Calculated properties

transition-state theory on optB88-vdW//r²SCAN+rVV10 gives bis(ethylcyclopentadienyl)ruthenium adsorbed on a full inhibitor layer of benzenethiol (bound by PhSH → C6H5* + S* + ½ H2; 1.9 per nm²) on bare ruthenium(0001) (surface cell area 1.57 nm²) (remark: not checked against measurements; with estimated vibrations) an Arrhenius activation energy for molecular desorption (250 °C) of 0.90 eV, a log10 k<sub>des</sub> (k<sub>des</sub> in s⁻¹) for desorption of the intact molecule at 150 °C of 7.5, a log10 k<sub>des</sub> (k<sub>des</sub> in s⁻¹) for desorption of the intact molecule at 250 °C of 9.6 and a log10 k<sub>des</sub> (k<sub>des</sub> in s⁻¹) for desorption of the intact molecule at 350 °C of 10.9. harmonic transition-state theory on optB88-vdW//rev-vdW-DF2 predicts that *CH<sub>2</sub>NH → *CH<sub>2</sub>N + *H on NbSi<sub>2</sub>(10-12) (Si-terminated) (remark: the same calculation in rev-vdW-DF2 missed its lab check on barriers; the surface itself rearranges) has a log10 of the rate constant of the forward reaction in s⁻¹ at 200 °C of 5.9, a log10 of the rate constant of the forward reaction in s⁻¹ at 300 °C of 7.2, a log10 of the rate constant of the forward reaction in s⁻¹ at 400 °C of 8.1, a log10(k<sub>rev</sub>/s⁻¹) at 300 °C, per site at unit coverages of 1.8 and a log10 of the reaction probability per gas-surface collision at 300 °C of 0.0. ωB97X-D3(BJ) gives gaseous AsO2Br⁺ (doublet, cation of: bromodioxoarsenic) a harmonic wavenumber of normal mode 1 of 6 in order of increasing frequency of 150 cm⁻¹, a harmonic wavenumber of normal mode 2 of 6 in order of increasing frequency of 195 cm⁻¹, a harmonic wavenumber of normal mode 3 of 6 in order of increasing frequency of 219 cm⁻¹, a harmonic wavenumber of normal mode 4 of 6 in order of increasing frequency of 374 cm⁻¹, a harmonic wavenumber of normal mode 5 of 6 in order of increasing frequency of 772 cm⁻¹ and a harmonic wavenumber of normal mode 6 of 6 in order of increasing frequency of 1108 cm⁻¹. HSE06 on r²SCAN geometries gives an In atom (neighbours O at 2.08, 2.09, 2.15 and 2.17 Å; nearest metal Zn at 3.35 Å; 2.25 Å from the defect) at an O vacancy (charge +1; the missing O was bonded to 2 In and 2 Zn; nearest metals Zn at 1.7 Å, In at 2.3 Å, In at 2.8 Å, Zn at 3.1 Å and Ga at 3.1 Å) in amorphous In-Ga-Zn oxide (In:Ga:Zn = 1:1:2) (remark: a learned potential made the glass; it may ionize in a larger cell; this form is never the stable one in HSE06) a s-like net spin within the atom's PAW radius of 0.004 electrons, a p component of the local spin magnetization in the PAW sphere of 0.000 electrons and a spin-up minus spin-down d occupation in the atom's PAW sphere of 0.000 electrons. LAK on r²SCAN geometries gives an O atom (bonded to 3 In and 1 Zn at 1.94 to 2.33 Å) in amorphous In-Ga-Zn oxide (In:Ga:Zn = 3:1:2) (defect-free, quenched sample 1) (remark: such values missed their lab check; a learned potential made the glass) a C_Q (e²qQ/h) of ¹⁷O of 1.64 MHz. r²SCAN on r²SCAN+rVV10 geometries gives a C atom (in C9H24HfN3; bonded to 3 H and N; one of 3 alike) of the adsorbed product of the step O-H* + Hf(NEtMe)4 → O-Hf(NEtMe)3* + HNEtMe on hydroxylated (-111) face of monoclinic-phase ZrO<sub>2</sub> bearing 4.5 bridging OH groups per square nanometer (0.75 nm⁻² coverage) (remark: the product may have lower forms) a C Bader charge (ground state) of 0.38 e, a net Bader charge of the core-ionized carbon atom, core-hole charge included of -0.74 e, a core-hole-induced increase in the adsorbate's Bader electron count (overestimates CT) of 0.18 and a CLS_max − CLS_min for C 1s over like atoms (initial state) of 0.16 eV. r²SCAN+rVV10 gives wurtzite AlN with B on 8.33% of the cation sites, with the dopants filling whole columns along c (stress-free, Al44B4N48 cell) an Al effective coordination number of 4.0, an average bond distance of Al to its bonded neighbors of 1.884 Å, a B effective coordination number of 4.0, an average bond distance of B to its bonded neighbors of 1.649 Å, a N effective coordination number of 3.8 and an average bond distance of N to its bonded neighbors of 1.849 Å. LAK on r²SCAN geometries predicts that an O atom (bonded to 2 In, 1 Ga and 1 Zn at 1.89 to 2.30 Å) in a-InGaZnO<sub>4</sub> (low density, 4.75 g/cc) (quenched, defect-free, sample ID 8) (remark: such values missed their lab check; a learned potential made the glass) has a C_Q (e²qQ/h) of ¹⁷O of -1.69 MHz. PBEsol on rescaled r²SCAN geometries predicts that a free-standing 3.04 nm thick (110) film of tantalum (space group Im-3m) (13 monolayers) (remark: a lower magnetic state may have been missed) has a DOS at E<sub>F</sub> of 1.22 states/(eV atom). ωB97M-V/SMD//B3LYP-D4 predicts that the aqueous cleavage of the Si-O bond of Si(OPO(OH)2)(OSiH3)2-OSiH3 (a cluster model of SiO2) by H3PO4 (3 further explicit waters, etchant at 1 mol/L, associative path) (remark: this method missed its lab check) has an in vacuo electronic energy contribution to the free energy of activation at 25 °C of 38.6 kJ mol⁻¹, an implicit solvation term in ΔG‡ (25 °C) of -2.1 kJ mol⁻¹, a zero-point vibrational energy (ZPVE) contribution to the Gibbs energy of activation at 25 °C of -0.5 kJ mol⁻¹, a finite-temperature enthalpy correction to the Gibbs free energy barrier (without ZPVE) at 25 °C of -2.2 kJ mol⁻¹ and an entropy correction (-TΔS) to the Gibbs activation energy at 25 °C of 6.9 kJ mol⁻¹. HSE06 + Boltzmann transport with a constant mean free path predicts that CsCl-type AgLi (DFT-r2SCAN optimised crystal structure) (remark: the same calculation in r2SCAN missed its lab check) has a Hall carrier concentration n<sub>H</sub> at 295 K (from the magnitude of the mean R<sub>H</sub>) of 5.28 ×10²² cm⁻³ and a Hall-effect mobility at 295 K per nm of carrier mean free path of 1.23 cm² V⁻¹ s⁻¹. TASK gives a vacant O site near the interface of (001)-oriented monoclinic HfO<sub>2</sub> on amorphous SiO<sub>2</sub> (depth 0.8 Å into m-HfO<sub>2</sub> measured from interface 2, 2 Hf neighbours) (remark: one site in one model; the same calculation in HSE06 missed its lab check) an effective U for charge state +1 of 0.59 eV, an effective U for charge state 0 of 1.24 eV and an effective U for charge state -1 of 0.50 eV. HSE predicts that V_O near the a-Al<sub>2</sub>O<sub>3</sub>/a-InGa<sub>3</sub>Zn<sub>2</sub>O<sub>8</sub> interface (3.9 Å from interface 2 in a-InGa<sub>3</sub>Zn<sub>2</sub>O<sub>8</sub>, coordinated by 2 Ga and 1 Zn) (remark: one site in one model) has a net spin moment of the cell at charge +2 of 0.00 μB and a shortest Ga–Zn separation across the vacancy, charge state +2 of 3.15 Å. HSE06+rVV10 on r²SCAN+rVV10 geometries gives Al on free-standing pristine 1L 1H-WSe<sub>2</sub> under +6% biaxial strain (tensile) (adatom binding site, substrate supercell of 81 atoms) (remark: the spin state depends on the k-mesh) an E<sub>HOMO</sub> vs. vacuum level on the side with the atom of -4.64 eV and a LUMO energy relative to the vacuum level on the atom's side of -4.35 eV. optB88-vdW//rev-vdW-DF2 predicts that adsorbed SiH<sub>2</sub>Cl<sub>2</sub> on Si-terminated Mo<sub>5</sub>Si<sub>3</sub>(110) (remark: the same calculation in rev-vdW-DF2 missed its lab check on binding energies) has a G<sub>ads</sub> (harmonic), 10 Pa, 200 °C of -0.05 eV, a G<sub>ads</sub> (harmonic), 10 Pa, 300 °C of 0.20 eV and a G<sub>ads</sub> (harmonic), 10 Pa, 400 °C of 0.45 eV. HSE06-D3(BJ)//r²SCAN+rVV10 gives a neutral Pb atom on Si's site in H-covered Si(001)-2×1 (2.36 nm² cell) (remark: its k-points omit Γ, so the gap may be too wide) a theoretical gap of the thin slab with its surface states (with Pb in the third atomic layer (between the dimer rows)) of 1.77 eV, a highest occupied level of the slab (with Pb in the third atomic layer (between the dimer rows), relative to vacuum) of -5.21 eV, a lowest unoccupied level of the slab (with Pb in the third atomic layer (between the dimer rows), relative to vacuum) of -3.45 eV, a theoretical gap of the thin slab with its surface states (with Pb in the third atomic layer (under a dimer row)) of 1.77 eV, a highest occupied level of the slab (with Pb in the third atomic layer (under a dimer row), relative to vacuum) of -5.27 eV and a lowest unoccupied level of the slab (with Pb in the third atomic layer (under a dimer row), relative to vacuum) of -3.50 eV.